In3AlSbAs3 in Amm2 / DFT-r2SCAN (remark: doubtful: the gap is so narrow that the bands may be inverted) / average electron effective mass 0.03 mₑ
Ca2SbI in R-3m / DFT-PBEsol / average electron effective mass 0.37 mₑ
Na2HgSiSeTe3 in Cm / DFT-HSE06 / average electron effective mass 0.16 mₑ
Ag2ZnSiS2Se2 in Fmm2 / DFT-PBEsol / average electron effective mass 0.12 mₑ